Simulation summary

At the GGA-PBE level, PdNi3GeSi (space group Pmma) (at 4.5 GPa) shows a longest Pd bond length in the first coordination shell of 2.786 angstrom and a volumetric strain of -2.460 %.

At the GGA-PBE level, KLaPdO3 (space group C2/m) (-0.8% biaxial strain in the (010) plane) shows a longest Pd bond length in the first coordination shell of 2.077 angstrom and a relative change in the (010) interplanar spacing of 0.329 %.

According to GGA-PBEsol, Pd3Ni5 (space group Pm) (-1.2% biaxial strain parallel to (001)) has a longest Pd bond length in the first coordination shell of 2.807 angstrom and a relative change in the (001) interplanar spacing of 1.106 %.

At the r²SCAN level, CoPdSbAs (space group Pmm2) shows a longest Pd bond length in the first coordination shell of 2.762 angstrom.